Mg2PbS3, thin (11-20)-oriented layer, approximately 8 Å thick, indexed in the ordered unit cell, with Hg on the outermost Pb sites; PBEsol; calculated energy gap: 1.00 eV
K2CdGeSe4 (space group I-42m); HISS; calculated energy gap: 3.15 eV
MgSc2Ir (space group Fm-3m), (110) face, 11.7 Å slab; v2-sregTM; calculated energy gap: 0.00 eV
Zn4Si4Bi6SbP (space group P1); SG4; calculated energy gap: 0.00 eV